{"formula": "GaBO3 (gallium orthoborate)", "sg": "P6322, #182", "xc": "DFT-HSE06", "net magnetization [μB/atom]": 0.00}
{"formula": "In1 Sb1 Te3", "sg": "Pnma, #62", "xc": "r2SCAN+rVV10", "net magnetization [μB/atom]": 0.00}
{"formula": "O8 Rh2 Sn1 Zn3", "sg": "C2/m, #12", "xc": "DFT-r2SCAN", "net magnetization [μB/atom]": 0.00}
{"formula": "TlNbO4", "sg": "P2/c", "xc": "DFT-r2SCAN", "net magnetization [μB/atom]": 0.00}